{"compound": "HF* + O* -> OH* + F* step on the Rh(111) slab", "method": "harmonic transition-state theory on optB88-vdW//rev-vdW-DF2", "remark": "the same calculation in rev-vdW-DF2 missed its lab check on barriers", "base-10 logarithm of the per-site reverse rate constant in s⁻¹ at 300 °C and unit coverages": 13.1}
{"compound": "the reaction TiHF3* + H* → TiF3* + H2* on Al-terminated γ-TiAl(110)", "method": "harmonic transition-state theory on RPBE//rev-vdW-DF2", "remark": "may include the slab's own magnetism; the saddle is only one stage's, and another may be higher; DFT didn't follow the whole path", "base-10 logarithm of the per-site reverse rate constant in s⁻¹ at 300 °C and unit coverages": 6.9}